Simulation summary

r2SCAN meta-GGA predicts that a N3≡Ga• dangling bond near the SiO2/Al0.25Ga0.75N polar-face interfaces (0.6 Å into the Al0.25Ga0.75N from interface 1, the metal face, (0001), of Al0.25Ga0.75N against SiO2, total charge 0, reaction: among the atoms of Ga-H + NH3, a step that breaks Ga-H, Ga-O and N-H and forms Al-N, Al-H, Ga-O and H-H) (remark: one path at one site in one model; a more direct path may be much lower; the H2 is bound to the site; not checked against measurements) has an ETS − [E(neutral passivated site) + E(NH3, gas)] of 0.15 eV.